| Crystal | Space group | Theory | Density of states within about 0.2 eV of the Fermi energy [states/eV per atom] |
|---|---|---|---|
| Ta$_{2}$IrAl$_{5}$ | C2/m, #12 | r2SCAN+SOC | 0.480 |